Computed values

Q: What does r2SCAN+rVV10 give for a shorted capacitor of wurtzite ZnO (0001) between Zr(0001) electrodes (8 cation planes thick, hcp Zr strained to fit the film, single domain) (remark: not checked against measurements; an interface reacted; a band edge is near the Fermi level in r2SCAN+rVV10, so carriers may spill into the film)?
A: The out-of-plane polarization ratio P_mid-film/P_bulk is 100 %.

Task: estimate the r2SCAN+rVV10 result for a shorted capacitor of wurtzite Al0.67Sc0.33N (0001) between Mo(110) electrodes (8 cation planes thick, ordered alloy with zigzag chains of the rarer cation, at +2% biaxial strain, bcc Mo strained to fit the film, abrupt single-domain model) (remark: not checked against measurements; the electrode is strained by up to 5.7%).
Answer: out-of-plane polarization ratio P_mid-film/P_bulk 103 %

Q: What does r2SCAN+rVV10 give for a hexagonal wurtzite Al0.67Sc0.33N(0001) slab between the Ti-terminated (111) surfaces of two TiN electrodes shorted together (8 cation planes thick, ordered alloy with zigzag chains of the rarer cation, rock-salt TiN strained to fit the film, single domain, with 1/3 O added for each outermost cation at its top interface, polarized away from the top interface) (remark: not checked against measurements; the electrode is strained by up to 5.6%; an interface reacted; carriers spilled into the film in r2SCAN+rVV10, so barriers and fields reflect a pinned band edge, not the interface)?
A: The out-of-plane polarization ratio P_mid-film/P_bulk is 110 %.

Task: estimate the r2SCAN+rVV10 result for a shorted capacitor of polar (Pca21) Hf0.5Zr0.5O2 (001) between O-ended RuO2(100) electrodes (8 cation planes thick, ordered alloy, rutile RuO2 strained to fit the film, abrupt single-domain model, polarization counted from cubic fluorite, with 1/2 O added and 1/2 H added for each outermost cation at its top interface, polarized toward the top interface) (remark: not checked against measurements).
Answer: out-of-plane polarization ratio P_mid-film/P_bulk 105 %

Task: estimate the r2SCAN+rVV10 result for an orthorhombic (Pca2_1) Hf0.5Zr0.5O2(001) ferroelectric capacitor with N-terminated TiN(111) electrodes at zero bias (8 cation planes thick, ordered alloy, rock-salt TiN strained to fit the film, abrupt single-domain model, polarization counted from cubic fluorite, with 1 O added for each outermost cation at its top interface, polarized away from the top interface) (remark: not checked against measurements; an electrode reconstructed).
Answer: out-of-plane polarization ratio P_mid-film/P_bulk 108 %

Q: What does r2SCAN+rVV10 give for a short-circuited Pd(110)/wurtzite Al0.67Sc0.33N(0001)/Pd(110) capacitor (8 cation planes thick, ordered alloy with zigzag chains of the rarer cation, fcc Pd strained to fit the film, abrupt single-domain model) (remark: not checked against measurements; the electrode is strained by up to 5.6%; an electrode reconstructed)?
A: The out-of-plane polarization ratio P_mid-film/P_bulk is 94 %.

Task: estimate the r2SCAN+rVV10 result for a short-circuited capacitor of tetragonal P4mm PbZr0.5Ti0.5O3(001) with TiN(001) electrodes (16 cation planes thick, ending in (Zr,Ti)O2 below and PbO above, ordered alloy, rock-salt TiN strained to fit the film, abrupt single-domain model, polarized toward the top interface) (remark: not checked against measurements; the electrode is strained by up to 5.5%).
Answer: out-of-plane polarization ratio P_mid-film/P_bulk 101 %